{"formula": "cubic TaCs2Br6", "sg": "No. 225", "xc": "r2SCAN", "mean density of states in a window of roughly ±0.4 eV centred on E_F [states/eV per atom]": 0.801}
{"formula": "monoclinic ZnSn3Cd2O6", "sg": "No. 8", "case": "neutral cadmium-site vacancy (VCd) (4-fold site), 24-atom cell", "xc": "mBEEF", "remark": "doubtful", "calculated widest band gap in the vicinity of the Fermi level [eV]": 0.451}